Simulation summary

Within r2SCAN meta-GGA, CoNi$_3$Si$_4$ in R3 is found to have a volume of 10.9 Å^3/atom.

Within optB88-vdW, KCo2In9 in P6/mmm is found to have a theoretical VBM–CBM gap of 0.00 eV.